DFT results

transition-state theory on optB88-vdW//r²SCAN+rVV10 (no better than guessing on published processes) predicts that the initial uptake of HfCl4 after the inhibitor aniline (100 Pa; a layer with a one-molecule gap in each cell wherever it stays) on wurtzite CoO(0001) with 5.7 bridging OH per nm² (a model of cobalt's native oxide) versus amorphous SiO2 with 4.1 OH per nm² (precursor at 10 Pa) (remark: r2SCAN+rVV10 missed its lab check on sticking probabilities; first steps on ideal surfaces, not a film's selectivity; one patch of a glass that a learned potential made; the slab has a lower form; this approach missed its lab check on selectivity; this method nearly closes the oxide's gap; uptake on oxidised Co may be too high) has a log₁₀ of the uptake-rate ratio of oxidized Co to SiO2 at 150 °C of 0.0.